formula, space group, functional, electron-phonon coupling constant λ, electrons' mean free path at 300 K [nm]
Nb₃In, Cmmm, r²SCAN, 0.784, 3.634
YCu2Sn, Fm-3m, r²SCAN, 0.358, 10.07
MgAg2In, Fm-3m, GGA-PBEsol, 0.324, 21.52
ZrTa₂NbB₄, Pmm2, r²SCAN, 0.260, 12.42